First-principles data

PBEsol run on monoclinic LiKTeBr₄Cl₂ in #5 finished: bulk modulus = 13 GPa
PBEsol run on rhombohedral CdCN₂ in #166 finished: bulk modulus = 98 GPa
PET-OMAD-S (machine-learned potential) run on ZrTiAs2Se2 in C2/c finished: bulk modulus = 94 GPa
LDA run on CaNiO in P42/mmc finished: bulk modulus = 117 GPa